Calculated properties

DFT (r2SCAN) gives YTiPd6 (Pmm2, no. 25) (at the lattice parameters of YTiAu6) a density of states within about 0.2 eV of the Fermi level of 0.522 states/eV per atom.
DFT (LDA) predicts that Ca2Ni2Cu (Immm) has a density of states within about 0.2 eV of the Fermi level of 0.483 states/eV per atom.
DFT (PBEsol) predicts that TaSiC2 (Pmm2) (on the lattice of GeSiC2) has a density of states within about 0.2 eV of the Fermi level of 0.253 states/eV per atom and a mean Fermi velocity of 5.675 10⁵ m/s.
optB86b-vdW gives La4AsPTe2 (Pmm2, no. 25) a density of states within about 0.2 eV of the Fermi level of 0.396 states/eV per atom.
hybrid DFT (HSE06) gives CaRuPb2O6 (R-3, no. 148) a density of states within about 0.2 eV of the Fermi level of 0.183 states/eV per atom, a spin polarisation near the Fermi level of 99.86 % and a largest spin moment on one atom of 1.544 μB.
r2SCAN+D3(BJ) gives LuGaSn2 (P4/nmm, no. 129) a density of states within about 0.2 eV of the Fermi level of 0.361 states/eV per atom.
DFT (r2SCAN) predicts that RuIrNi2Al4 (Pmm2, no. 25) (under biaxial strain of +2.25% in the (001) plane, other dimensions fixed) has a density of states within about 0.2 eV of the Fermi level of 0.425 states/eV per atom, an energy relative to the unstrained cell of 18.26 meV/atom and a mean in-plane stress, positive in tension of 9.835 GPa.
LAK gives NbSn2Se6 (C2/m, no. 12) (under 2 GPa pressure) a density of states within about 0.2 eV of the Fermi level of 0.190 states/eV per atom.
DFT (r2SCAN) predicts that La3Mg4Lu (P4/mmm) (+2.25% biaxial strain in the (001) plane, other dimensions held) has a density of states within about 0.2 eV of the Fermi level of 1.150 states/eV per atom, an energy relative to the unstrained cell of 7.517 meV/atom and a mean in-plane stress, positive in tension of 1.619 GPa.
WC predicts that face-centered cubic Al has a density of states within about 0.2 eV of the Fermi level of 0.412 states/eV per atom, a mean Fermi velocity of 14.30 10⁵ m/s, a shear modulus (Hill average) of 29.98 GPa, a Young's modulus (Hill average) of 79.99 GPa, an energy relative to the Pm-3n structure of -77.90 meV/atom and a Poisson's ratio (Hill average) of 0.334. In experiments on it, the shear modulus is 26 GPa (fcc), the Young's modulus is 70 GPa (thin rod) and the Poisson's ratio is 0.33 (cast).
HSEsol gives MgPtGa (P-6m2, no. 187) a density of states within about 0.2 eV of the Fermi level of 0.219 states/eV per atom and a mean Fermi velocity of 10.70 10⁵ m/s.
rMS-RPBEl gives Ag7Cd (Fmmm, no. 69) (at the lattice parameters of Ag7In) a density of states within about 0.2 eV of the Fermi level of 0.262 states/eV per atom.
hybrid DFT (HSE06) predicts that YRu2Cd3 (P6/mmm, no. 191) (under 5 GPa pressure) has a density of states within about 0.2 eV of the Fermi level of 0.750 states/eV per atom.
DFT (PBEsol) predicts that Mo2Al3 (I4/mmm, no. 139) (under 4.5 GPa pressure) has a density of states within about 0.2 eV of the Fermi level of 0.537 states/eV per atom.
DFT (LDA) predicts that Au2AgSb (P4/mmm, no. 123) (remark: doubtful) has a density of states within about 0.2 eV of the Fermi level of 0.386 states/eV per atom.
DFT (PBEsol) predicts that Zr6GeP2 (P-62m, no. 189) has a density of states within about 0.2 eV of the Fermi level of 0.331 states/eV per atom.
DFT (r2SCAN) predicts that Ti4MoCu3 (P4/mmm, no. 123) ([100] axis strained uniaxially by -2.4%) has a density of states within about 0.2 eV of the Fermi level of 0.791 states/eV per atom, a spin polarisation near the Fermi level of 2.94 %, a largest spin moment on one atom of 0.757 μB, an energy relative to the unstrained cell of 3.502 meV/atom and a uniaxial stress, positive in tension of -2.705 GPa.
DFT (r2SCAN) predicts that Ir2SnPb7 (Cm) has a density of states within about 0.2 eV of the Fermi level of 0.394 states/eV per atom.
optB88-vdW predicts that YRh2B2C (I4/mmm, no. 139) has a density of states within about 0.2 eV of the Fermi level of 0.350 states/eV per atom.
hybrid DFT (HSE06) gives Cu3Se2 (R32, no. 155) ((0001) plane strained biaxially by +3.6%) a density of states within about 0.2 eV of the Fermi level of 0.449 states/eV per atom.
r2SCAN+rVV10 predicts that AuGaSTe (R3m, no. 160) has a density of states within about 0.2 eV of the Fermi level of 0.198 states/eV per atom and a mean Fermi velocity of 3.544 10⁵ m/s.
DFT (PBEsol) gives LuRhIn5 (P4/mmm) (on the lattice of ScRhIn5) a density of states within about 0.2 eV of the Fermi level of 0.310 states/eV per atom.
GAM gives CoNi2Ge4 (R-3m) a density of states within about 0.2 eV of the Fermi level of 0.437 states/eV per atom.
SCAN+rVV10 predicts that V3B4 (Immm, no. 71) has a density of states within about 0.2 eV of the Fermi level of 0.389 states/eV per atom.
PBEsol+SOC predicts that 1T-VS2 has a density of states within about 0.2 eV of the Fermi level of 0.727 states/eV per atom.
vdW-DF-cx gives GeS (Imma, no. 74) a density of states within about 0.2 eV of the Fermi level of 0.096 states/eV per atom.
DFT (LDA) predicts that Hf3Ru4Al (R-3m, no. 166) has a density of states within about 0.2 eV of the Fermi level of 0.406 states/eV per atom.
hybrid DFT (HSE06) gives LaIrAg (Imma, no. 74) a density of states within about 0.2 eV of the Fermi level of 0.310 states/eV per atom.
HSE12s predicts that Li4Au3Sb (I4/mmm, no. 139) has a density of states within about 0.2 eV of the Fermi level of 0.168 states/eV per atom.
DFT (PBEsol) predicts that Y4PtAl3 (Pmm2, no. 25) ((010) plane strained biaxially by -1.5%) has a density of states within about 0.2 eV of the Fermi level of 0.846 states/eV per atom, an energy relative to the unstrained cell of 4.015 meV/atom and a mean in-plane stress, positive in tension of -1.842 GPa.
DFT (r2SCAN) predicts that SrIr2P2 (I4/mmm) (+1.5% uniaxial strain along [110]) has a density of states within about 0.2 eV of the Fermi level of 0.378 states/eV per atom, an energy relative to the unstrained cell of 3.630 meV/atom and a uniaxial stress, positive in tension of 3.993 GPa.
DFT (r2SCAN) predicts that CrFe4Rh (F-43m, no. 216) has a density of states within about 0.2 eV of the Fermi level of 0.927 states/eV per atom, a spin polarisation near the Fermi level of 73.28 % and a largest spin moment on one atom of 3.200 μB.